First-principles data

amorphous 4:1:1 indium-gallium-zinc oxide, O atom (bonded to 3 In and 1 Ga; 3.70 Å from the defect) at an O vacancy holding one H (charge -1; as H on metal; the missing O was bonded to 3 In and 1 Zn; nearest metals In at 1.9 Å, Zn at 2.2 Å, In at 2.3 Å, In at 2.5 Å and Ga at 3.2 Å)
functional: HSE06 on r²SCAN geometries
remark: such values missed their lab check; a learned potential made the glass; it may ionize in a larger cell; metals trap two of the electrons, and in HSE06 such forms are almost never as stable as charge +1
electric quadrupole coupling constant C_Q of the O-17 nucleus: 2.78 MHz